Computed values

Crystal, Space group, Case, Method, Result
V₅HfC₃N₃, "P3m1, No. 156", -, DFT-PBEsol, atomic volume 9.1 Å³/atom
ZrHfCa₂SbP₃, "Pm, No. 6", -1% isotropic strain within the (001) plane, DFT-HSE06, computed bandgap energy 0.00 eV